DFT results

Task: estimate the r2SCAN+D3(BJ) result for ZrSnS2Se2 [P3m1] (-1.2% biaxial strain in the (0001) plane).
Answer: orientationally averaged effective hole mass (harmonic average) 0.334 m_e, strain-induced change in total energy 3.523 meV per atom and mean in-plane stress σ$_∥$ (positive = tensile) -1.914 GPa

Q: What does rMS-RPBEl give for CuPtW$_2$Nb$_4$ [R$\bar{3}$m]?
A: The N(E) within ~0.2 eV of E$_F$ is 0.998 states/eV per atom.